Compound, System, Theory, Shortest C–Rh bond length between adsorbate and surface [Å], Intramolecular C–H bond length of the adsorbed species [Å]
CO-precovered Rh(111) (9.9 CO per nm²) with adsorbed CH2, supercell area of 1.01 nm², rev-vdW-DF2, 2.03, 1.10